DFT results

| compound | space group | experimental value | functional | K_0 [GPa] |
|---|---|---|---|---|
| CaLa3Pt2Si2 | Pm | - | r2SCAN meta-GGA | 72 |
| Cu2SiSSe2 | Cmc2_1 | - | MACE-MPA-0 (machine-learned potential) | 65 |
| K2Cd2STe2 | C2/m | - | SevenNet-l3i5 (machine-learned potential) | 16 |
| tetragonal zircon BiVO4 | I41/amd | BiVO4 (C2/c): bulk modulus 150 GPa | r2SCAN meta-GGA | 126 |
| CrNi5 | Amm2 | - | MEAM (force field) | 184 |
| Ti2MnIn | P4/mmm | - | DFT (PBEsol) | 133 |
| BaPd2Au4 | I4/mmm | - | DFT (PBEsol) | 120 |
| Rh5Zn4Si | P4/mmm | - | DFT (PBEsol) | 209 |